Q: What does r²SCAN give for Ti_{i} in N1 Zr1 in Fm-3m, cubic?
A: The partial charge on titanium from Bader analysis is 1.34 e, the magnetic moment on the Ti atom is 0.0 μ_B, the V_rel is 20.1 Å³, the shortest Ti-N interatomic distance is 1.98 angstrom and the shortest Ti-Zr interatomic distance is 2.40 angstrom.

Task: estimate the HSE06 (partly with r2SCAN force constants) + T-matrix and Boltzmann transport result for S on As's site in zinc-blende GaAs in F-43m (charge +1, no free-carrier scattering) (remark: the same calculation in r2SCAN missed its lab check on dopants that give free carriers; the defect's scattering is probably a little low).
Answer: n_defect for a 10% reduction in κ_L at 300 K 5.8e+19 cm^-3 and n_defect for a 50% reduction in κ_L at 300 K 8.8e+20 cm^-3